{"compound": "cyclic adsorbate CH(SiCl2)CHCHCHCH on the Si termination of hexagonal MoSi2(10-11)", "method": "r2SCAN+rVV10//rev-vdW-DF2", "remark": "the same calculation in rev-vdW-DF2 missed its lab check; some starts fell apart, so it may be short-lived", "ΔE_form (ref. HCl(g), SiH4(g), CH4(g), H2(g)) [eV]": 2.91}
{"compound": "diamond cubic Si", "space_group": "Fd-3m", "system": "Ag on Si's site, charge -2, spin 1/2, about C1 symmetry, nucleus: Si with 4 Si at 2.36 to 2.37 Å, 7.64 Å from the atom with the most spin", "method": "HSE06", "remark": "the isotropic part lacks core polarization", "smallest-magnitude principal value of the ²⁹Si hyperfine tensor [MHz]": -26.4, "²⁹Si hyperfine parameter A2 (principal values ordered by magnitude) [MHz]": -27.2, "²⁹Si principal hyperfine coupling constant of largest magnitude [MHz]": -37.1}
{"compound": "4H-SiC", "space_group": "P63mc", "system": "P on C's site next to interstitial C, 4H polytype, charge +1, C1 symmetry, local vibrational mode: the highest of 2, mainly a stretch of C-C", "method": "r2SCAN", "ω_harm [cm⁻¹]": 1204, "harmonic frequency with ¹³C substituted for ¹²C at the defect C atom [cm⁻¹]": 1179, "ω_harm (¹²C → ¹³C at one C 1.48 Å from defect C) [cm⁻¹]": 1187}
{"compound": "clean (100)-oriented tungsten surface", "system": "one impact of a neutral 25 eV He atom, incident along the normal, on a line that passes 0.81 Å from W at the top and 1.67 Å from W 1.5 Å below the top, slab at 0 K, depths below the host's highest atom, negative above it", "method": "r2SCAN molecular dynamics", "remark": "one trajectory, not a mean", "kinetic energy of the substrate at t = 0.4 fs [eV]": 0.00, "kinetic energy of the substrate at t = 2.2 fs [eV]": 0.00, "kinetic energy of the substrate at t = 4.1 fs [eV]": 0.00, "kinetic energy of the substrate at t = 6 fs [eV]": 0.00, "kinetic energy of the substrate at t = 8 fs [eV]": 0.04, "kinetic energy of the substrate at t = 10.5 fs [eV]": 0.51}
{"compound": "Mo (110), bare", "system": "reaction [C2H5O]* + HfCl4 → Cl* + [C2H5O]HfCl3 at a full inhibitor layer of ethanol (bound by EtOH → C2H5O* + ½ H2; 5.9 per nm²), 1.54 nm² cell, gas at 10 Pa", "method": "transition-state theory on rev-vdW-DF2//r2SCAN+rVV10", "remark": "not checked against measurements; from a constrained structure, not a true saddle; the top may be a constrained point on the way into the layer; with estimated vibrations", "activation energy for reaction out of the adsorbed state from the Arrhenius equation at 250 °C [eV]": 1.01, "log k (base 10, k in s⁻¹) for the surface reaction from the adsorbed state at 250 °C": 2.8, "base-10 logarithm of the reverse rate coefficient in s⁻¹ at 250 °C": -4.7, "log10 of the reaction probability at 250 °C": -11.0}
{"compound": "Mo_i in amorphous GeO2", "system": "charge +2, mean over cells' lowest sites", "method": "r2SCAN", "remark": "this method missed its lab check; a learned potential made the glass", "nearest-neighbor distance of Mo [Å]": 1.79}
{"compound": "GaAs:Si (F-43m, N_Si = 6.9×10²⁰ cm⁻³, 3.12% of Ga sites)", "system": "periodic array of neutral dopants, at the undoped r2SCAN lattice, no spin-orbit coupling", "method": "LAK on r2SCAN geometries", "remark": "not checked against measurements", "EF − EC (rigid-band approximation, undoped host at the same electron concentration) [eV]": 0.593, "Fermi-level DOS of the undoped crystal in the rigid-band approximation (RBA) at the same electron density n [per eV per cm³]": 4.2e+21}
{"compound": "surface step AlH3(N(CH3)3)* → AlH3* + N(CH3)3* on the Al/Sc-terminated Al3Sc(111) surface", "method": "optB88-vdW//rev-vdW-DF2", "remark": "the same calculation in rev-vdW-DF2 missed its lab check; it probably has a faster way to split", "Ea from the adsorbed reactant [eV]": 0.63, "Ea,app (from the gas-phase reactant) [eV]": -0.87}
{"compound": "H-passivated Si0.5Ge0.5(100)-2×1 (one H on every dimer atom) after an uptake of 0.8 HF/nm²", "system": "recoil ejection of GeH2 from the surface, kick along the outward normal to the group GeH2 as a whole, which has 1 Ge-Si and 1 Ge-Ge bonds to the surface and whose Ge lies 1.38 Å below the highest atom, 1.22 nm² cell at 0 K, one trajectory after a recoil of 5.391 eV", "method": "r2SCAN molecular dynamics", "magnetisation integrated within the GeH2 group's atomic spheres at t = 494.8 fs [μ_B]": 0.00}
{"compound": "SiBr2I(ads) → SiBr2(ads) + I(ads) on TiSi(210) (Si termination, b < c < a setting)", "method": "RPBE//rev-vdW-DF2", "remark": "not checked against measurements", "energy of reaction with all species adsorbed separately [eV]": 0.02}
{"compound": "Zr5Al3C", "space_group": "P63/mcm", "system": "r2SCAN structure", "method": "r2SCAN", "(ρ₀λ)_a, constant mean free path [×10⁻¹⁶ Ω m²]": 41.9, "(ρ₀λ)_c, constant mean free path [×10⁻¹⁶ Ω m²]": 7.20, "constant-mean-free-path ρλ (harmonic mean over the three principal axes) [×10⁻¹⁶ Ω m²]": 16.1}
{"compound": "gaseous ZrCp2F2", "method": "PBE0-D3(BJ)", "shortest Zr–C bond distance between the central atom and a ligand [Å]": 2.522, "upper end of the range of central Zr to ligand C distances [Å]": 2.546, "distance from the central Zr to the ligand F atom [Å]": 1.937, "IAO partial charge of the central Zr atom [e]": 1.61, "q(Zr) of the central atom from Bader analysis [e]": 2.41}
{"compound": "gaseous IO2", "system": "name: iodine dioxide", "method": "ωB97M-V//ωB97X-D3(BJ)", "ΔE_relax (anion, neutral geometry → anion geometry) [eV]": -0.18}
{"compound": "gas-phase dissociative electron attachment e⁻ + SiH3(iBu) → SiH3⁻ + iBu", "method": "B2GP-PLYP-D3(BJ)//ωB97X-D3(BJ)", "remark": "not checked against measurements", "minimum energy thermochemically required for the reaction at 0 K [eV]": 2.30}
{"compound": "N on O's site in amorphous InGaZnO4 of low density (5.53 g/cm³)", "system": "at an O site originally bonded to Zn at 1.84 Å, Zn at 1.87 Å, In at 2.11 Å", "method": "HSE06", "remark": "a learned potential made the glass; not checked against measurements, and a related check on crystals missed; one site in one model; may include the glass's own relaxation", "transition level ε(+/-) measured from the VBM [eV]": 1.92}
{"compound": "monoclinic HfO2", "space_group": "P21/c", "system": "Ca-for-Hf substitution adjacent to a N-for-O substitution, charge +2, at a 3-fold site of O, C1 symmetry, atom: the defect's N, with 2 O, 2 Hf and 1 Ca as neighbours", "method": "r2SCAN", "single-atom spring constant k_max along the stiffest direction with all other atoms clamped [eV/Å²]": 38.7, "second-largest eigenvalue of the single-atom Hessian (all other atoms frozen) [eV/Å²]": 25.2, "self-force constant along the softest principal axis with the rest of the lattice frozen [eV/Å²]": 6.21}
{"compound": "the gas-phase dissociative electron attachment e⁻ + GeMe3(NCO) → GeMe3 + NCO⁻", "method": "r2SCAN-D4//ωB97X-D3(BJ)", "remark": "not checked against measurements", "minimum energy thermochemically required for the reaction at 0 K [eV]": 1.02}
{"compound": "dissociative electron ionisation of an isolated HI molecule into I⁺, neutral H and 2 outgoing electrons", "method": "ωB97M-V//ωB97X-D3(BJ)", "remark": "not checked against measurements", "minimum energy thermochemically required for the reaction at 0 K [eV]": 13.25}
{"compound": "Ru(CH2CHCHCH2)* → Ru(CH2CHCHCH)* + H* on Ru(0001)", "method": "r2SCAN+rVV10//rev-vdW-DF2", "remark": "this method puts whole depositions too far uphill", "energy of reaction with all species adsorbed separately [eV]": -0.30}
{"compound": "Ga_i in amorphous Si3N4", "system": "mean over cells' lowest sites", "method": "r2SCAN+rVV10 on r2SCAN geometries", "remark": "not checked against measurements; a learned potential made the glass; the guest binds to a flaw of the glass in some cells; charge or spin leaves the guest in some cells", "transition level ε(+/0) measured from the VBM [eV]": 2.22}
{"compound": "amorphous InGaZnO_x (In/Ga/Zn molar ratio 3/1/2)", "system": "In atom (neighbours O at 2.09, 2.13, 2.30 and 2.34 Å; H at 1.74 Å; nearest metal Ga at 3.07 Å; 1.74 Å from the defect) at interstitial H (charge -1; as H on metal; nearest metals In at 1.7 Å, Ga at 2.9 Å, In at 3.0 Å, In at 3.4 Å and In at 3.4 Å)", "method": "LAK on r2SCAN geometries", "remark": "such values missed their lab check, which had only other elements; a learned potential made the glass; usually not the lowest form at this charge; the sign means little, as η is near 1", "nuclear quadrupole interaction constant C_Q(¹¹⁵In) [MHz]": 409, "quadrupolar asymmetry parameter ηQ": 0.93}
{"compound": "monoclinic ZrO2", "system": "O monovacancy adjacent to an O monovacancy, charge +1, spin 1/2, on the O site with 4 Zr at a mean 2.21 Å and the O site with 3 Zr at a mean 2.09 Å, about C1 symmetry, nucleus: Zr with 6 O at 2.03 to 2.26 Å, with the most spin", "method": "HSE06", "remark": "hardly checked against measurements for such a metal; the orbital term is left out, and may be large; the isotropic part lacks core polarization", "anisotropic component (A∥ − A_iso)/2 of the ⁹¹Zr hyperfine tensor [MHz]": -12.9}
{"compound": "amorphous In-Ga oxide (In:Ga = 1:1)", "system": "O atom (bonded to 2 In and 2 Ga at 2.00 to 2.21 Å), defect-free, quenched sample 2", "method": "r2SCAN", "remark": "such values missed their lab check; a learned potential made the glass; the sign means little, as η is near 1", "oxygen-17 quadrupolar coupling C_Q [MHz]": 2.45, "quadrupolar asymmetry parameter ηQ": 0.98}
{"compound": "the gas-phase dissociative electron attachment e⁻ + ZnMe(CH2tBu) → ZnMe + CH2tBu⁻", "method": "r2SCAN-D4//ωB97X-D3(BJ)", "remark": "not checked against measurements", "minimum energy thermochemically required for the reaction at 0 K [eV]": 2.84}
{"compound": "Ti(NEt2)4 adsorbed on bare C54-TiSi2(001)", "system": "coverage 0.64 per nm², intact", "method": "r2SCAN+rVV10", "remark": "the thin slab distorts; the surface is metastable, as it has a lower form", "shortest adsorbate–surface C–Ti distance [Å]": 2.75, "largest change in C–H bond distance upon adsorption [Å]": 0.024, "largest change in Ti–N bond distance upon adsorption [Å]": 0.019, "largest change in C–N bond distance upon adsorption [Å]": -0.013}
{"compound": "gas-phase reaction Mg(iPr-fmd)2 → Mg(iPr-fmd) + iPr-fmd", "system": "iPr-fmd: N,N'-diisopropylformamidinato", "method": "a collision-limit estimate on ωB97M(2)//PBE0-D3(BJ)", "remark": "not checked against measurements", "log10 k∞ (s⁻¹), upper bound, 200 °C": -27.4, "log10 k∞ (s⁻¹), upper bound, 300 °C": -18.9, "log10 k∞ (s⁻¹), upper bound, 400 °C": -12.9}
{"compound": "amorphous Ga2O3", "system": "Ga atom (neighbours O at 1.84, 1.91, 1.97 and 2.01 Å; H at 1.71 Å; nearest metal Ga at 2.85 Å; 1.71 Å from the defect) at an O vacancy holding two H (charge +2; as one H on metal and a hydroxyl; the missing O was bonded to 3 Ga; nearest metals Ga at 1.8 Å, Ga at 1.9 Å, Ga at 2.4 Å, Ga at 3.1 Å and Ga at 3.5 Å)", "method": "HSE06 on r2SCAN geometries", "remark": "such values missed their lab check; a learned potential made the glass; the sign means little, as η is near 1", "gallium-71 quadrupolar coupling C_Q [MHz]": 14.6, "quadrupolar asymmetry parameter ηQ": 0.95}
{"compound": "Ag(111) surface carrying 4.6 adsorbed chlorine atoms per nm², with no termination before adsorption", "system": "reaction HCl(g) → Cl(surface) + 1/2 H2(g), 0.86 nm² cell", "method": "rev-vdW-DF2//r2SCAN+rVV10", "remark": "r2SCAN+rVV10 missed its lab check", "mean ΔE_rxn from zero up to this coverage [eV]": -0.82}
{"compound": "clean CoSi2(111) surface with Si–Co–Si trilayer termination", "system": "surface Si atom (bonded to 3 Co and 3 Si, and to Ga of the adsorbate; level with the adsorbate-free surface's top heavy atom) beside reacted GaEt3 (split into C4H10Ga (on Co and Si) and C2H5 (on Si)), coverage 0.91 per nm²", "method": "RPBE ΔSCF on r2SCAN+rVV10 geometries", "remark": "its lab check passed, but had no case like this; other products may be lower", "Si 2p3/2 core-level binding energy relative to EF (calibrated against one experimental peak) [eV]": 98.76, "Si 2p3/2 relative binding energy (substrate line set to zero) [eV]": -0.73}
{"compound": "single gold atom adsorbed on a suspended InSe monolayer", "method": "HSE06", "remark": "such sites, shapes and spins missed their lab check", "μ_spin, net, at charge +1 [μ_B]": 0.0, "dNN(Au–Se), q = +1 [Å]": 2.39, "perpendicular height of the Au atom above the sheet's outermost atomic plane for q = +1 [Å]": 0.49, "net Bader charge of Au in the +1 charge state [e]": -0.05, "μ_spin, net, at charge 0 [μ_B]": 1, "dNN(Au–Se), q = 0 [Å]": 2.41}
{"compound": "(100) facet of CoSi, Co/Si-terminated, with adsorbed CH3O", "system": "1.17 nm² cell", "method": "optB88-vdW//rev-vdW-DF2", "remark": "not checked against measurements; the surface itself rearranges; lies above a mixture of thinner and denser layers in rev-vdW-DF2", "coverage-dependent average formation energy per adsorbate, θ = 7.7 nm⁻², relative to CH4, H2O and H2 in the gas phase [eV]": 0.30}
{"compound": "wurtzite Al0.75Sc0.25N alloyed with Y at 8.33% of the cation sites", "system": "(0001) film at -3% biaxial strain, one quasi-random Al32Sc12Y4N48 cell, single domain", "method": "r2SCAN", "remark": "the same calculation in r2SCAN+rVV10 missed its lab check", "d33,f (clamped film, out-of-plane) [pm/V]": 5.45}